First-principles data

At the PBEsol on HSE06 geometries level, a Sr atom occupying a Zr lattice site next to a F atom occupying an O lattice site in m-ZrO2 (charge 0, spin 1/2, on the O site with 3 Zr at a mean 2.09 Å, about C1 symmetry, nucleus: Zr with 7 O at 2.04 to 2.31 Å, 3.94 Å from the atom with the most spin) (remark: this charge is never the stable one; the sign means little, as η is near 1) shows a ⁹¹Zr nuclear quadrupole coupling constant (NQCC) of -22.1 MHz.
According to r²SCAN+rVV10, one N2 molecule in a-SiO_x with x = 1.5 (simulation cell: Si44O66) (most stable site in a single supercell, center 3 Å from the nearest unperturbed host atom, shortest guest–host distance d(N–O) = 2.96 Å, static) (remark: the glass is a bond-switching model; a lower site may be missing) has a highest harmonic normal-mode frequency of the gas species with the glass network fixed of 2490 cm^-1, a 2nd highest harmonic vibrational wavenumber of the guest in the rigid glass of 150 cm^-1, a 3rd largest harmonic wavenumber of the guest species with the host immobilized of 130 cm^-1, a harmonic vibrational frequency of the guest's 4th highest mode with the glass atoms frozen of 110 cm^-1, a harmonic vibrational frequency of the guest's 5th highest mode with the glass atoms frozen of 80 cm^-1 and a harmonic vibrational frequency of the guest's 6th highest mode with the glass atoms frozen of 70 cm^-1.